fct CoPt, Ta(Co) center, 1 out of 16
functional: PET-OMat-S (machine-learned potential)
substitutional energy: -1.70 eV

Pb5S3Se3Sn in Pmm2, P(S) center (site 1 of 3), 1 out of 12
functional: SevenNet-l3i5 (machine-learned potential)
substitutional energy: 1.13 eV

A15 GeNb3, Sn(Nb) center, 1 out of 24
functional: r²SCAN
substitutional energy: 0.38 eV

C5Si4Ti in Cm, P(Si) center (site 4 of 4), 1 out of 12
functional: rev-vdW-DF2
remark: doubtful: it includes the strain energy of another functional's geometry
substitutional energy: 1.08 eV

Ru4FeAl3 in P4/mmm, Co substituting for Fe, 1 in 4
functional: HSE
remark: doubtful: it includes the strain energy of another functional's geometry
substitutional energy: 0.99 eV

Ag2CdGeS4 in Pna21, Zn(Cd) center, 1 out of 4
functional: LDA
remark: doubtful: it includes the strain energy of another functional's geometry
substitutional energy: -0.36 eV

Al3MoRu4 in I4/mmm, Cu(Ru) center, 1 out of 16
functional: HSE
remark: doubtful
substitutional energy: 1.08 eV

AsGa6N2P3 in P3m1, Si(As) center, 1 out of 4
functional: BEEF-vdW
remark: doubtful: it includes the strain energy of another functional's geometry
substitutional energy: 0.88 eV

AlGa7Sb8 in Cm, Cd(Ga) center (site 5 of 7), 1 out of 21
functional: MS-PBEl
remark: doubtful: it includes the strain energy of another functional's geometry
substitutional energy: 0.52 eV

C15 Laves phase TaV2, Sc(Ta) center, 1 out of 8
functional: GGA-PBEsol
substitutional energy: 1.48 eV

Al11RuY in C2/m, Lu(Y) center, 1 out of 4
functional: HSE
substitutional energy: 0.42 eV

CuAu-ordered CuInS2 in P-4m2, Si(In) center, 1 out of 8
functional: r²SCAN
substitutional energy: 1.63 eV

F3FeIn in Pm-3m, Pb(In) center, 1 out of 8
functional: r²SCAN
remark: doubtful: the cells may be in different spin or electronic states, so their differences needn't come from the stated change
substitutional energy: -0.04 eV

CTi2Tl MAX phase, B(C) center, 1 out of 8
functional: SG4
substitutional energy: 1.21 eV

MoSe7TeW3 in Pm, S(Se) center (site 5 of 7), 1 out of 28
functional: r2SCAN+D3(BJ)+SOC
remark: doubtful: it includes the strain energy of another functional's geometry
substitutional energy: -0.52 eV

Ir4MgSb3Sr2 in C222, Pt(Ir) center (site 1 of 3), 1 out of 12
functional: PET-OMat-S (machine-learned potential)
substitutional energy: -0.33 eV

Pt3RuY4 in P4/mmm, Hf(Y) center (14-fold site), 1 out of 16
functional: PET-MAD-S 1.6 (machine-learned potential)
substitutional energy: -0.40 eV

chalcopyrite CdSnAs2 in I-42d, Ni substituting for Sn, 1 in 8
functional: GGA-PBEsol
substitutional energy: 1.25 eV

Ge7Si2Sn7 in P3m1, Pb(Ge) center (site 3 of 7), 1 out of 21
functional: BLYP
substitutional energy: 0.41 eV

Al3GaSb4 in Amm2, As(Sb) center (next to 4 Al), 1 out of 16
functional: r²SCAN
substitutional energy: -0.57 eV

NbS8Sn3 in P3m1, Sb(S) center (site 3 of 8), 1 out of 24
functional: r2SCAN+SOC
remark: doubtful: it includes the strain energy of another functional's geometry
substitutional energy: 2.39 eV

As7Ga6In in I-4m2, Ge(As) center (site 4 of 4), 1 out of 35
functional: r²SCAN
substitutional energy: 1.40 eV

RhTa in Pmma, Ti(Ta) center (site 1 of 2), 1 out of 12
functional: r2SCAN+SOC
remark: doubtful: it includes the strain energy of another functional's geometry
substitutional energy: -0.45 eV

ClOSc, I(Cl) center in a sheet, 1 out of 8
functional: PET-OMat-S+D3(BJ) (machine-learned potential)
substitutional energy: 1.17 eV